Simulation summary

PBEsol run on cubic As3B4P (P-43m, No. 215) finished: theoretical Vickers hardness (H_v, empirical model) = 20.43 GPa, longitudinal sound velocity v_l (polycrystalline) = 8.325 km/s, transverse sound velocity v_t of the polycrystalline aggregate = 5.344 km/s, Debye temperature (elastic) = 741.3 K
PBEsol run on Mg2Si3GeO10 (P-1) finished: transverse sound velocity v_t of the polycrystalline aggregate = 4.948 km/s, Debye temperature (elastic) = 758.8 K
r2SCAN run on Ag2ZnSiSe4 (Pc) finished: enthalpy of formation = -0.47 eV atom⁻¹
r2SCAN run on macedonite (O3PbTi), +0.75% [110] uniaxial strain (remark: doubtful: two programs disagree under PBEsol) finished: unit-cell edge length c = 4.285 angstrom; vs expt.: unstrained O3PbTi (tetragonal perovskite, P4mm): a = 3.895, c = 4.146 Å (298 K)
HSE06 run on YInCO (P63mc) finished: c13 = 82.32 GPa, c33 = 231.5 GPa, c44 = 61.89 GPa, Hill-averaged Poisson ratio = 0.264, longitudinal sound velocity v_l (polycrystalline) = 6.249 km/s, transverse sound velocity v_t of the polycrystalline aggregate = 3.538 km/s
r2SCAN+D3(BJ) run on TaNO (C2/m), -2.4% biaxial strain in the (001) plane finished: lowest optical phonon frequency at Γ (imaginary shown as negative) = 83.97 cm^-1, average electronic part of the relative permittivity = 6.637, polarization-averaged long-wavelength refractive index = 2.576
r2SCAN run on monoclinic GaInSb2 (Cm, No. 8) finished: enthalpy of formation = -0.21 eV atom⁻¹
WC run on orthorhombic AsAuK2 (Cmcm, No. 63) (remark: doubtful) finished: reciprocal of the direction-averaged inverse hole effective mass = 1.334 m_0
PBEsol run on W2GaP (P4mm) (remark: without LO-TO splitting) finished: highest optical phonon frequency at Γ = 311 cm^-1
PBEsol run on orthorhombic Mn3MoNb3Ta3W2 (Imm2, No. 44) finished: bulk modulus = 244 GPa
PBEsol run on trigonal Al3As4Ga (P3m1, No. 156) finished: cell volume per atom = 22.8 Å3/atom
PET-OMAD-S (machine-learned potential) run on xenotime-type AsO4Sc finished: cell volume per atom = 11.7 Å3/atom
SevenNet-0 (machine-learned potential) run on orthorhombic Ba2MgSi (Amm2, No. 38) finished: lowest optical phonon frequency at Γ (imaginary shown as negative) = 47.72 cm^-1
LDA run on cubic AsCaNa (F-43m, No. 216) finished: cell volume per atom = 26.0 Å3/atom
HLE17 run on ZrTiSnS6 (P3m1) (remark: doubtful) finished: effective mass of electrons = 0.56 m_0
r2SCAN run on monoclinic Cd3PbSe4Sn2Te2 (C2, No. 5) finished: cell volume per atom = 27.3 Å3/atom
r2SCAN run on tetragonal Br2Cl4HfNa2 (I4/m, No. 87) (remark: doubtful) finished: reciprocal of the direction-averaged inverse hole effective mass = 2.250 m_0
HSE06 run on L12 Al3Zr (Pm-3m, No. 221), pressurized to 12 GPa finished: lowest optical phonon frequency at Γ (imaginary shown as negative) = 252.3 cm^-1
revTPSS run on Cu3Te2 (R32) finished: electronic density of states near the Fermi level (within about 0.2 eV) = 0.662 states/eV per atom
r2SCAN+D3(BJ) run on monoclinic As3PS6 (Pm, No. 6) finished: ρ_calc = 3.393 g/cm3, mean nearest-neighbor separation = 2.244 angstrom, cell parameter a = 6.916 angstrom, unit cell dimension b = 3.484 angstrom, unit-cell edge length c = 9.404 angstrom, lattice angle β of the conventional cell = 104.6 degrees
HSE06 run on triclinic AgCdGaSSe2 (P1, No. 1) finished: ρ_calc = 5.249 g/cm3, mean nearest-neighbor separation = 2.412 angstrom, cell parameter a = 7.162 angstrom, unit cell dimension b = 7.170 angstrom, unit-cell edge length c = 7.284 angstrom, avg. NN distance at the Cd site (4 neighbors) = 2.611 angstrom
r2SCAN run on orthorhombic Cs2GeP2 (Ibam, No. 72) finished: lowest optical phonon frequency at Γ (imaginary shown as negative) = 39.28 cm^-1
evGW0@r2SCAN run on monoclinic AlGaIn2P4 (Cm, No. 8) finished: theoretical bandgap energy = 2.12 eV; vs expt.: Al0.25Ga0.25In0.5P (alloy, F-43m): band gap 2.25 eV (disordered alloy, at direct-indirect crossover composition)
PET-OMat-S+D3(BJ) (machine-learned potential) run on monoclinic As8GeSe8Sn7 (P2, No. 3) (remark: without LO-TO splitting) finished: highest optical phonon frequency at Γ = 276 cm^-1
SCAN run on LiGaC (F-43m) finished: enthalpy of formation = 0.10 eV atom⁻¹
HISS run on monoclinic Ge2Si2Sn (Cm, No. 8) finished: effective mass of electrons = 0.24 m_0
PBEsol run on tetragonal GaNbPd6 (P4/mmm, No. 123), keeping the NbNi6Ga lattice finished: mean nearest-neighbor separation = 2.515 angstrom, avg. NN distance at the Pd site (12 neighbors) = 2.528 angstrom
HSE06+D3(BJ) run on orthorhombic Cu2O3Si (Cmc2_1, No. 36), (100) in-plane biaxial strain of +1.6%, no out-of-plane cell relaxation finished: lowest optical phonon frequency at Γ (imaginary shown as negative) = 59.85 cm^-1
PBEsol run on AgGaTe2 (I-42d) finished: theoretical bandgap energy = 0.27 eV; vs expt.: band gap 1.31 eV (chalcopyrite, 300 K, direct)
PBEsol run on rhombohedral AlIn2N5Sc2 (R3m, No. 160) finished: theoretical minimum vertical band gap = 2.216 eV
PBEsol run on trigonal PRb2SbSn2 (P3m1, No. 156) finished: cell volume per atom = 34.2 Å3/atom
PBEsol run on Fe8Co2SnSi (I4/mmm) finished: enthalpy of formation = -0.01 eV atom⁻¹